HSE06 on r2SCAN+rVV10 geometries gives a free-standing (100) film of 6 cation layers cut from rutile (P42/mnm) SnO2 (at -2% biaxial strain, bare) (remark: not checked against measurements; the k-mesh can miss a band edge) an ionisation energy (mean of both faces) of 9.30 eV, an EA (average of both surfaces) of 6.03 eV and a computed band gap Eg (counting any surface states) of 3.27 eV.

r2SCAN+rVV10//rev-vdW-DF2 predicts that the Ti(CH3)2* + H* -> Ti(CH3)* + CH4* step on the Si-terminated C54-TiSi2(111) slab (remark: the same calculation in rev-vdW-DF2 missed its lab check; a lower path, on which other bonds change too, may exist) has an activation energy relative to the separately adsorbed reactants of 0.89 eV.

r2SCAN+rVV10 on r2SCAN geometries predicts that the recoil ejection of SiCl3 from the surface of H-terminated Si0.5Ge0.5(100)-(2×1) (one H per dimer atom) after addition of 4.9 HCl per nm² (kick along the outward normal to the group SiCl3 as a whole, which has 1 Si-Ge bond to the surface and whose Si lies 1.18 Å below the highest atom, 1.22 nm² cell at 0 K) (remark: not checked against measurements) has an unrelaxed removal energy of neutral SiCl3 (all atoms fixed) of 3.07 eV.

r2SCAN-D4//ωB97X-D3(BJ) gives the gas-phase dissociative ionization e⁻ + Zn(OiPr)2 → Zn(OiPr)⁺ + OiPr + 2 e⁻ (remark: not checked against measurements) a thermochemical threshold at 0 K of 11.58 eV.

HSE06 on r2SCAN+rVV10 geometries predicts that B3 (zinc blende) Al0.75Sc0.25N containing 18.8 at.% substitutional Be (cation-site basis) and 6.25% compensating V_N (N-site basis) (stress-free, one quasi-random Al27Sc12Be9N45 cell) (remark: not checked against measurements) has a relative energy with respect to the wurtzite phase of 95.1 meV per formula unit.

rev-vdW-DF2 gives dissociation of adsorbed Al(C2H5)Br into adsorbed Al(C2H5) and an adsorbed Br atom on Al-terminated γ-TiAl(110) (remark: this method puts whole depositions too far uphill) a reaction energy E_rxn, non-interacting separate adsorbates of 0.09 eV.

DFT-HSE06 gives the (Ga_{Zn} + N_{O}) complex in InGaZnO4 (space group P2/m) (with its cations ordered, in its lowest form at each charge) (remark: the supercell may bias an open shell's anisotropy; its two charges lie on unlike sites or axes; not checked against measurements) an ε(+1/0) − E_VBM at ΔV/V = -1.5% (hydrostatic) of 1.366 eV, an ε(+1/0) − E_VBM at ΔV/V = +1.5% (hydrostatic) of 1.486 eV, an ε(+1/0) − E_VBM at -2% biaxial (001) strain of 1.564 eV, an ε(+1/0) − E_VBM at +2% biaxial (001) strain of 1.318 eV, a thermodynamic transition level ε(+1/0) relative to the valence band maximum, uniaxial stress along [100] giving -1% strain of 1.443 eV and a thermodynamic transition level ε(+1/0) relative to the valence band maximum, uniaxial stress along [100] giving +1% strain of 1.408 eV.

PBEsol ΔSCF on r2SCAN+rVV10 geometries predicts that a Hf atom (in C8H25HfN4; bonded to 4 N, and to O of the surface) of reacted Hf(NMe2)4 (turned into C8H25HfN4 (with H from the slab, on O)) on 4H-SiC(0001), with one OH on each top Si atom (coverage 1.02 per nm²) (remark: its lab check passed, but had no case like this; an idealized termination; its calibration, in a metal, may not carry over; other products may be lower; less sure for a transition metal in a compound) has an EB(Hf 4f7/2) (adsorbate-free surface E_vac = 0, calibrated to one experimental line) of 20.48 eV.